Simulation summary

- single molybdenum adatom on Cu(111) whose surface layer is a quarter Pb: PBEsol (remark: the same calculation in r2SCAN+rVV10 missed its lab check on metal adatoms; the adatom is metastable, as it's lower once it enters or rearranges the surface; functionals disagree on its spin; the added element's arrangement is assumed) adsorption energy from the free atom (negative if bound) -3.486 eV